DFT results

| formula | symmetry | case | functional | remark | result |
|---|---|---|---|---|---|
| BiAlHg$_2$O$_6$ | #146 | on the lattice of Cd2AlBiO6 | rSCAN | - | theoretical E$_g$ (direct) 0.521 eV |
| Zr$_3$Se$_2$S | #155 | - | DFT (r2SCAN) | - | theoretical density 6.618 g/cm³; ⟨d$_{NN}$⟩ 2.704 Å; unit-cell edge length a 6.131 Å; lattice parameter c 10.72 Å; avg. distance from S to its 6 NNs 2.699 Å; avg. distance from Se to its 6 NNs 2.723 Å |
| Zn$_2$AgZr$_3$ | #123 | - | DFT (r2SCAN) | - | unit-cell edge length a 3.284 Å; lattice parameter c 10.53 Å; theoretical density 7.493 g/cm³; ⟨d$_{NN}$⟩ 2.886 Å; shortest Ag nearest-neighbour distance 2.988 Å; maximum first-shell bond length around silver 3.553 Å |
| CaSr$_2$S$_3$ | #164 | - | HISS | - | atomic volume 25.9 Å³ per atom |
| Co$_2$RuFeZr$_2$Sc$_2$ | #107 | - | DFT-PBEsol | - | E$_{form}$ -0.39 eV atom⁻¹ |
| Mg4Pt2InAl | P-6m2 | - | PET-OMAD-S (machine-learned potential) | - | atomic volume 18.5 Å³ per atom |
| CsBiS2 | R3m | - | DFT-PBEsol | - | C$_{13}$ 25.95 GPa; C$_{33}$ 76.45 GPa; C$_{44}$ 21.16 GPa; Poisson's ratio (Hill) 0.279; polycrystalline P-wave velocity 3.457 km/s; transverse acoustic velocity v$_T$ in polycrystalline form 1.913 km/s |
| Ni$_8$V$_3$Nb | #71 | +1% biaxial strain in the (001) plane | hybrid DFT (HSE06) | - | atomic volume 11.8 Å³ per atom |
| AuNiAg$_4$ | #123 | - | DFT-PBEsol | - | average DOS within approximately ±0.2 eV of the Fermi level 0.457 states/eV per atom; Hill shear modulus 39.44 GPa; E$_{VRH}$ 108.2 GPa; C$_{11}$ 195.4 GPa; C$_{12}$ 99.78 GPa; C$_{13}$ 129.2 GPa |
| MoTa$_4$ | #166 | +2.25% uniaxial strain along [11-20] | EAM (force field) | - | strain energy 5.930 meV/atom; axial stress under uniaxial loading (tensile positive) 4.881 GPa |
| InMg$_2$Rh$_3$ | #123 | - | DFT-PBEsol | - | bulk modulus B 141 GPa |
| Cd$_2$PbSe$_3$ | #44 | - | N12 | doubtful | reciprocal of the direction-averaged inverse hole effective mass 0.594 m_0 |